First-principles data

compound & space group & functional & energy of formation [eV/atom] \\
\hline
Ti₂W₂Co₂CuPt & Fmmm & GGA-PBEsol & -0.15 \\